compound & functional & remark & result \\
\hline
MoSTe/PtSSe bilayer & r2SCAN+rVV10 with HSE06 band edges & this method failed a lab check: barrier for holes & valence band offset E$_v$(PtSSe) − E$_v$(MoSTe) -1.17 eV \\
YOBr/GeBi$_2$Te$_4$ bilayer & r2SCAN+rVV10 with HSE06 band edges & this method failed a lab check: barrier for holes & valence band offset E$_v$(GeBi$_2$Te$_4$) − E$_v$(YOBr) 2.72 eV \\
GeI2 on PtSTe & r2SCAN+rVV10 with HSE06 band edges & this method failed a lab check: barrier for holes & valence band offset E$_v$(PtSTe) − E$_v$(GeI$_2$) 1.28 eV \\
WSe$_2$/PtS$_2$ bilayer & r2SCAN+rVV10 with HSE06 band edges & this method failed a lab check: barrier for holes & valence band offset E$_v$(PtS$_2$) − E$_v$(WSe$_2$) -1.63 eV \\
BiClTe on InSe & r2SCAN+rVV10 with HSE06 band edges & this method failed a lab check: barrier for holes & valence band offset E$_v$(InSe) − E$_v$(BiClTe) -0.466 eV \\
Mo$_{0.5}$W$_{0.5}$Se$_2$/MoTe$_2$ bilayer & r2SCAN+rVV10 with HSE06 band edges & this method failed a lab check: barrier for holes & valence band offset E$_v$(MoTe$_2$) − E$_v$(Mo$_{0.5}$W$_{0.5}$Se$_2$) 0.331 eV \\
MgAl$_2$Se$_4$/BiITe bilayer & r2SCAN+rVV10 with HSE06 band edges & this method failed a lab check: barrier for holes & valence band offset E$_v$(BiITe) − E$_v$(MgAl$_2$Se$_4$) -0.389 eV \\
Mo$_{0.5}$W$_{0.5}$Se$_2$/WSTe bilayer & r2SCAN+rVV10 with HSE06 band edges & this method failed a lab check: barrier for holes & valence band offset E$_v$(WSTe) − E$_v$(Mo$_{0.5}$W$_{0.5}$Se$_2$) 0.740 eV \\
WTeSe/HfSe$_2$ bilayer & r2SCAN+rVV10 with HSE06 band edges & this method failed a lab check: barrier for holes & valence band offset E$_v$(HfSe$_2$) − E$_v$(WTeSe) -0.453 eV \\
CF/WSeTe bilayer & r2SCAN+rVV10 with HSE06 band edges & this method failed a lab check: barrier for holes & valence band offset E$_v$(WSeTe) − E$_v$(CF) 4.23 eV \\
MoSe$_2$/Sb$_2$Te$_3$ bilayer & r2SCAN+rVV10 with HSE06 band edges & this method failed a lab check: barrier for holes & valence band offset E$_v$(Sb$_2$Te$_3$) − E$_v$(MoSe$_2$) 0.443 eV \\
SnSe$_2$/PdSe$_2$ bilayer & r2SCAN+rVV10 with HSE06 band edges & this method failed a lab check: barrier for holes & valence band offset E$_v$(PdSe$_2$) − E$_v$(SnSe$_2$) 0.453 eV \\